Simulation summary

Crystal	Symmetry	Case	Theory	Remark	Energy of formation [eV]
Y-Ga-Al compound YGaAl2	P4/mmm	neutral native yttrium interstitial (Y_i), 32-atom simulation cell, with respect to the elemental phases	DFT-PBEsol	-	1.07
Ba2FeTaO6	Fm-3m	neutral Fe-on-Ta antisite, 40-atom cell, from the pure elements	r2SCAN+rVV10	not the ground state	7.35
ordered InP0.25As0.75	Pm	neutral phosphorus on the arsenic site (PAs) (site 3 of 3), 32-atom simulation cell, with respect to the elemental phases	N12	doubtful: it includes the strain energy of another functional's geometry	0.02
InAl3As2Sb2	Cmm2	neutral arsenic-site vacancy (VAs), 32-atom simulation cell, with respect to the elemental phases	PET-OMat-S (machine-learned potential)	-	3.00
Y2MnPt3Si4 (yttrium manganese platinum silicide)	P-4m2	neutral platinum-site vacancy (VPt) (4-fold site), 30-atom simulation cell, with respect to the elemental phases	DFT-r2SCAN	-	1.54
Mg2GeSi2O8	C2/m	neutral magnesium-site vacancy (VMg), 26-atom simulation cell, with respect to the elemental phases	DFT-HSE06	-	8.87
CsKZn2As2	P-3m1	neutral As interstitial, 24-atom cell, from the pure elements	PET-OMAD-S+D3(BJ) (machine-learned potential)	-	1.35
Pb5SnS5Te	Cm	neutral Pb interstitial, 36-atom cell, from the pure elements	rev-vdW-DF2	doubtful: it includes the strain energy of another functional's geometry	1.54
Ti4SnC2Se	P-6m2	neutral selenium on the titanium site (SeTi) (site 1 of 2), 32-atom simulation cell, with respect to the elemental phases	DFT-PBEsol	-	5.86
cubic TlMnCl3	-	neutral chlorine-site vacancy (VCl), 30-atom simulation cell, with respect to the elemental phases	MACE-MPA-0 (machine-learned potential)	-	2.52
Y-Au-In compound Y4Au5In	P4/mmm	neutral yttrium on the gold site (YAu) (next to 6 Au and 8 Y), 40-atom simulation cell, with respect to the elemental phases	DFT-PBEsol	-	2.63
NaTl2AlF6 (sodium thallium aluminum fluoride)	Fm-3m	neutral aluminum-site vacancy (VAl), 40-atom simulation cell, with respect to the elemental phases	r2SCAN+D3(BJ)-ATM	-	13.17
ZrVRh6	P4/mmm	neutral Rh-on-V antisite, 32-atom cell, from the pure elements	MACE-MPA-0 (machine-learned potential)	-	1.90
Sc2InN3	P4/mmm	neutral In vacancy, 48-atom cell, from the pure elements	DFT (LDA)	doubtful: it includes the strain energy of another functional's geometry	4.58
Pt-Au-Cu compound Pt2AuCu5	I4/mmm	neutral platinum on the copper site (PtCu) (next to 2 Au, 6 Cu and 4 Pt), 32-atom simulation cell, with respect to the elemental phases	DFT-PBEsol	-	0.39
Sr-Mg-In compound Sr2MgIn7	P-4m2	neutral native strontium interstitial (Sr_i), 40-atom simulation cell, with respect to the elemental phases	PET-MAD-S 1.6 (machine-learned potential)	-	1.79
Ti-Mo-Al compound TiMo6Al	C2/m	neutral interstitial oxygen (O_i), 24-atom simulation cell, with respect to the elemental phases	AM05	doubtful: it includes the strain energy of another functional's geometry	-1.86
YCu2Ga2	P4/nmm	neutral Ga-on-Cu antisite (4-fold site), 30-atom cell, from the pure elements	DFT-PBEsol	-	-0.50
Al4Ti2C5 (aluminum titanium carbide)	R-3m	neutral titanium-site vacancy (VTi), 33-atom simulation cell, with respect to the elemental phases	OFR2	doubtful: it includes the strain energy of another functional's geometry	7.69
ordered In0.25Ga0.75Sb	Pmm2	neutral indium on the gallium site (InGa) (site 1 of 2), 32-atom simulation cell, with respect to the elemental phases	SCAN+rVV10	doubtful: it includes the strain energy of another functional's geometry	0.00
Sr3PtGa3Ge2	P31m	neutral Sr vacancy, 27-atom cell, from the pure elements	r2SCAN+rVV10	-	3.09
Zn4SSe3	Cm	neutral Se vacancy (site 3 of 3), 32-atom cell, from the pure elements	PET-OMAD-S (machine-learned potential)	-	3.37
Cd3Hg2S4Te	Imm2	neutral Li interstitial, 30-atom cell, from the pure elements	DFT (LDA)	doubtful: it includes the strain energy of another functional's geometry	-0.89
Hf4NbCN4	R3m	neutral H interstitial, 30-atom cell, from the pure elements	DFT (LDA)	doubtful: it includes the strain energy of another functional's geometry	1.01
Zn-Ga-Al compound ZnGa3Al12	P4/mmm	neutral aluminum-site vacancy (VAl) (site 4 of 5), 32-atom simulation cell, with respect to the elemental phases	MACE-MPA-0 (machine-learned potential)	-	0.40
alpha-Na3AlF6	-	neutral fluorine-site vacancy (VF) (site 3 of 3), 40-atom simulation cell, with respect to the elemental phases	DFT-HSE06	doubtful: it includes the strain energy of another functional's geometry	6.93
Rb3KCu2P2	Pm	neutral Rb vacancy (site 3 of 3), 32-atom cell, from the pure elements	DFT-r2SCAN	-	0.88
Zr2Ta4C5Si	Pm	neutral interstitial nitrogen (N_i), 24-atom simulation cell, with respect to the elemental phases	OFR2	doubtful: it includes the strain energy of another functional's geometry	0.07
Ba4BiTeO	P21/m	neutral barium-site vacancy (VBa) (14-fold site), 28-atom simulation cell, with respect to the elemental phases	PET-OMat-S (machine-learned potential)	-	-0.03
In2AlP3	Pm	neutral P interstitial, 24-atom cell, from the pure elements	MACE-MPA-0 (machine-learned potential)	doubtful	2.14
La-Ag-Zn-In compound La2Ag3Zn4In	P-4m2	neutral lanthanum on the silver site (LaAg) (4-fold site), 30-atom simulation cell, with respect to the elemental phases	DFT-r2SCAN	-	0.77
V-Rh compound V7Rh	Im-3m	neutral vanadium on the rhodium site, 32-atom simulation cell, Rh-rich chemical potentials	r2SCAN+SOC	-	1.52